First-principles data

r²SCAN + SOC gives monoclinic RaTiAs₂O₈ in C2/m a magnitude of the valence-band spin splitting of 0.00 meV, a VB spin-splitting coefficient α of 0.00 eV Å, a spin-orbit-induced spin splitting in the conduction band of 0.00 meV and a spin-splitting coefficient α for conduction electrons of 0.00 eV Å.
r²SCAN + SOC gives CaGa2SnO6 in R-3 a magnitude of the valence-band spin splitting of 0.00 meV, a VB spin-splitting coefficient α of 0.00 eV Å, a spin-orbit-induced spin splitting in the conduction band of 0.00 meV and a spin-splitting coefficient α for conduction electrons of 0.00 eV Å.
r²SCAN + SOC gives YNbN2 in P63/mmc a magnitude of the valence-band spin splitting of 0.00 meV, a VB spin-splitting coefficient α of 0.00 eV Å, a spin-orbit-induced spin splitting in the conduction band of 0.00 meV and a spin-splitting coefficient α for conduction electrons of 0.00 eV Å.
r²SCAN + SOC predicts that tetragonal strontium arsenide Sr₃As₂ in I4̄2d has a magnitude of the valence-band spin splitting of 0.00 meV and a spin-orbit-induced spin splitting in the conduction band of 0.00 meV.
r²SCAN + SOC predicts that HfI4 in C2/c has a magnitude of the valence-band spin splitting of 0.00 meV, a VB spin-splitting coefficient α of 0.00 eV Å, a spin-orbit-induced spin splitting in the conduction band of 0.00 meV and a spin-splitting coefficient α for conduction electrons of 0.00 eV Å.
r²SCAN + SOC gives Cs2BaThS4 in P2/m a magnitude of the valence-band spin splitting of 0.00 meV, a VB spin-splitting coefficient α of 0.00 eV Å, a spin-orbit-induced spin splitting in the conduction band of 0.00 meV and a spin-splitting coefficient α for conduction electrons of 0.00 eV Å.
r²SCAN + SOC gives tetragonal Ca₂K₂SbP in P4mm a magnitude of the valence-band spin splitting of 0.00 meV and a spin-orbit-induced spin splitting in the conduction band of 0.00 meV.
r²SCAN + SOC predicts that orthorhombic H₃PO₃ in Pna2₁ has a magnitude of the valence-band spin splitting of 3 meV and a spin-orbit-induced spin splitting in the conduction band of 0.00 meV.
r²SCAN + SOC gives triclinic C₂₂H₁₆O in P1̄ a magnitude of the valence-band spin splitting of 0.00 meV, a VB spin-splitting coefficient α of 0.00 eV Å, a spin-orbit-induced spin splitting in the conduction band of 0.00 meV and a spin-splitting coefficient α for conduction electrons of 0.00 eV Å.
r²SCAN + SOC predicts that monoclinic La₄N₂Te₃ in C2/m has a magnitude of the valence-band spin splitting of 0.00 meV, a VB spin-splitting coefficient α of 0.00 eV Å, a spin-orbit-induced spin splitting in the conduction band of 0.00 meV and a spin-splitting coefficient α for conduction electrons of 0.00 eV Å.
r²SCAN + SOC predicts that tetragonal sodium silver indium sulfide NaAgIn₂S₄ in I4̄ has a magnitude of the valence-band spin splitting of 0.00 meV and a spin-orbit-induced spin splitting in the conduction band of 0.00 meV.
r²SCAN + SOC predicts that monoclinic hafnium titanium oxide HfTiO₄ in P2/c has a magnitude of the valence-band spin splitting of 0.00 meV, a VB spin-splitting coefficient α of 0.00 eV Å, a spin-orbit-induced spin splitting in the conduction band of 0.00 meV and a spin-splitting coefficient α for conduction electrons of 0.00 eV Å.
r²SCAN + SOC gives rhombohedral lithium silver tin bromide LiAgSn₂Br₆ in R3 a magnitude of the valence-band spin splitting of 65 meV, a VB spin-splitting coefficient α of 0.41 eV Å, a spin-orbit-induced spin splitting in the conduction band of 110 meV and a spin-splitting coefficient α for conduction electrons of 0.58 eV Å.
r²SCAN + SOC predicts that monoclinic SrSiN₂ in P2₁/c has a magnitude of the valence-band spin splitting of 0.00 meV, a VB spin-splitting coefficient α of 0.00 eV Å, a spin-orbit-induced spin splitting in the conduction band of 0.00 meV and a spin-splitting coefficient α for conduction electrons of 0.00 eV Å.
r²SCAN + SOC gives RbTlCl2F2 in Cmcm a magnitude of the valence-band spin splitting of 0.00 meV, a VB spin-splitting coefficient α of 0.00 eV Å, a spin-orbit-induced spin splitting in the conduction band of 0.00 meV and a spin-splitting coefficient α for conduction electrons of 0.00 eV Å.
r²SCAN + SOC gives orthorhombic Mg₂TeS₄ in Fdd2 a magnitude of the valence-band spin splitting of 0.00 meV and a spin-orbit-induced spin splitting in the conduction band of 300 meV.
r²SCAN + SOC gives monoclinic C₁₇H₁₆HgO₂S₂ in P2₁ a magnitude of the valence-band spin splitting of 2 meV and a spin-orbit-induced spin splitting in the conduction band of 0.00 meV.
r²SCAN + SOC predicts that tetragonal BAsSe₄ in I4̄ has a magnitude of the valence-band spin splitting of 28 meV, a VB spin-splitting coefficient α of 0.39 eV Å and a spin-orbit-induced spin splitting in the conduction band of 0.00 meV.
r²SCAN + SOC gives RbKLiAs in R3m a magnitude of the valence-band spin splitting of 0.00 meV, a spin-orbit-induced spin splitting in the conduction band of 0.00 meV and a spin-splitting coefficient α for conduction electrons of 0.09 eV Å.
r²SCAN + SOC gives rhombohedral thallium platinum sulfide TlPt₂S₃ in R3̄m a magnitude of the valence-band spin splitting of 0.00 meV, a VB spin-splitting coefficient α of 0.00 eV Å, a spin-orbit-induced spin splitting in the conduction band of 0.00 meV and a spin-splitting coefficient α for conduction electrons of 0.00 eV Å.
r²SCAN + SOC gives triclinic Ca₃Si₃O₁₀H₂ in P1̄ a magnitude of the valence-band spin splitting of 0.00 meV, a VB spin-splitting coefficient α of 0.00 eV Å, a spin-orbit-induced spin splitting in the conduction band of 0.00 meV and a spin-splitting coefficient α for conduction electrons of 0.00 eV Å.
r²SCAN + SOC gives AgMgF3 in R-3c a magnitude of the valence-band spin splitting of 0.00 meV, a VB spin-splitting coefficient α of 0.00 eV Å, a spin-orbit-induced spin splitting in the conduction band of 0.00 meV and a spin-splitting coefficient α for conduction electrons of 0.00 eV Å.
r²SCAN + SOC predicts that BaMg2P2 in I4/mmm has a magnitude of the valence-band spin splitting of 0.00 meV, a VB spin-splitting coefficient α of 0.00 eV Å, a spin-orbit-induced spin splitting in the conduction band of 0.00 meV and a spin-splitting coefficient α for conduction electrons of 0.00 eV Å.
r²SCAN + SOC gives monoclinic lanthanum bismuth hydride La₂BiH₃ in C2/m a magnitude of the valence-band spin splitting of 0.00 meV, a VB spin-splitting coefficient α of 0.00 eV Å, a spin-orbit-induced spin splitting in the conduction band of 0.00 meV and a spin-splitting coefficient α for conduction electrons of 0.00 eV Å.
r²SCAN + SOC gives tetragonal Cd₂Ge₇O₁₆ in P4̄b2 a magnitude of the valence-band spin splitting of 0.00 meV and a spin-orbit-induced spin splitting in the conduction band of 0.00 meV.
r²SCAN + SOC gives rhombohedral VRb₃O₃Se in R3c a magnitude of the valence-band spin splitting of 0.00 meV and a spin-orbit-induced spin splitting in the conduction band of 0.00 meV.
r²SCAN + SOC predicts that tetragonal magnesium selenide MgSe in I4/m has a magnitude of the valence-band spin splitting of 0.00 meV, a VB spin-splitting coefficient α of 0.00 eV Å, a spin-orbit-induced spin splitting in the conduction band of 0.00 meV and a spin-splitting coefficient α for conduction electrons of 0.00 eV Å.
r²SCAN + SOC predicts that Ba6BiSb2As in P21/c has a magnitude of the valence-band spin splitting of 0.00 meV, a VB spin-splitting coefficient α of 0.00 eV Å, a spin-orbit-induced spin splitting in the conduction band of 0.00 meV and a spin-splitting coefficient α for conduction electrons of 0.00 eV Å.
r²SCAN + SOC gives tetragonal CuYOSe in P4/nmm a magnitude of the valence-band spin splitting of 0.00 meV, a VB spin-splitting coefficient α of 0.00 eV Å, a spin-orbit-induced spin splitting in the conduction band of 0.00 meV and a spin-splitting coefficient α for conduction electrons of 0.00 eV Å.
r²SCAN + SOC predicts that monoclinic CaSbF₅ in P2₁/c has a magnitude of the valence-band spin splitting of 0.00 meV, a VB spin-splitting coefficient α of 0.00 eV Å, a spin-orbit-induced spin splitting in the conduction band of 0.00 meV and a spin-splitting coefficient α for conduction electrons of 0.00 eV Å.
r²SCAN + SOC predicts that YCl4 in C2/m has a magnitude of the valence-band spin splitting of 0.00 meV, a VB spin-splitting coefficient α of 0.00 eV Å, a spin-orbit-induced spin splitting in the conduction band of 0.00 meV and a spin-splitting coefficient α for conduction electrons of 0.00 eV Å.
r²SCAN + SOC gives RbHSeO4 in P1 a magnitude of the valence-band spin splitting of 0.00 meV and a spin-orbit-induced spin splitting in the conduction band of 0.00 meV.